Computed values

RhLi$_3$H$_4$ (Cmcm, orthorhombic) was studied in r2SCAN+rVV10, where its calculated largest eigenvalue gap in the neighborhood of the Fermi level equals 0.515 eV and its calculated energy gap between occupied and unoccupied states equals 0.515 eV.

HP3-SiS$_2$ was studied in WC, where its calculated largest eigenvalue gap in the neighborhood of the Fermi level equals 3.068 eV and its calculated energy gap between occupied and unoccupied states equals 3.068 eV.

Within r2SCAN meta-GGA, the neutral hydrogen interstitial (H$_{i}$) in CuMn$_2$As$_2$O$_8$ (P$\bar{1}$, triclinic) (26-atom cell) is found to have a calculated largest eigenvalue gap in the neighborhood of the Fermi level of 0.513 eV and a calculated energy gap between occupied and unoccupied states of 0.000 eV.

Pb4Se3Te (P4/mmm) was studied in r2SCAN meta-GGA, where its calculated largest eigenvalue gap in the neighborhood of the Fermi level equals 0.455 eV and its calculated energy gap between occupied and unoccupied states equals 0.455 eV.

As measured, undoped SiSe2 (phase not stated) has a band gap of 2.4 eV. Within r2SCAN+D3(BJ), lithium on the silicon site (Li$_{Si}$) in orthorhombic SiSe$_2$ (Ibam, orthorhombic) (1 in 12) is found to have a calculated largest eigenvalue gap in the neighborhood of the Fermi level of 1.652 eV and a calculated energy gap between occupied and unoccupied states of 0.049 eV.

Within r2SCAN meta-GGA, a neutral bismuth-site vacancy (V$_{Bi}$) in Bi$_2$CaO$_6$ (P$\bar{3}$1m, trigonal) (27-atom cell) is found to have a calculated largest eigenvalue gap in the neighborhood of the Fermi level of 0.757 eV and a calculated energy gap between occupied and unoccupied states of 0.000 eV.

Al$_4$Ga$_3$P$_7$ (Imm2, orthorhombic) was studied in CAM-B3LYP, where its calculated largest eigenvalue gap in the neighborhood of the Fermi level equals 4.944 eV and its calculated energy gap between occupied and unoccupied states equals 4.944 eV.

Cadmium on the zinc site (Cd$_{Zn}$) in ZnBeI$_4$ (I222, orthorhombic) (1 in 8) was studied in DD-RSH-CAM, where its calculated largest eigenvalue gap in the neighborhood of the Fermi level equals 5.612 eV and its calculated energy gap between occupied and unoccupied states equals 5.612 eV.

Au substituting for Mg in Rb2MgMnF6 (Fm-3m) (1 in 4) was studied in HSE06 hybrid DFT, where its calculated largest eigenvalue gap in the neighborhood of the Fermi level equals 2.879 eV, its calculated energy gap between occupied and unoccupied states equals 0.000 eV, its net μ$_{spin}$ per cell equals 19 Bohr magnetons and its largest local spin magnetic moment μ$_{spin}$ equals 4.509 Bohr magnetons.

X2-Sc$_2$SiO$_5$ (C2/c, monoclinic) was studied in RS-DDH, where its calculated largest eigenvalue gap in the neighborhood of the Fermi level equals 7.186 eV and its calculated energy gap between occupied and unoccupied states equals 7.186 eV.

Tl substituting for Ga in Zr2Pt2GaBi (I-42d) (1 in 4) was studied in HSE06 hybrid DFT, where its calculated largest eigenvalue gap in the neighborhood of the Fermi level equals 1.229 eV and its calculated energy gap between occupied and unoccupied states equals 1.229 eV.

In experiments on undoped CaCl2 (Pnnm), the band gap is 10.5 eV (single crystal, XPS and quantum yield). Within vdW-DF, In substituting for Ca in CaCl2 (P42/mnm) (1 in 8) is found to have a calculated largest eigenvalue gap in the neighborhood of the Fermi level of 3.262 eV and a calculated energy gap between occupied and unoccupied states of 0.000 eV.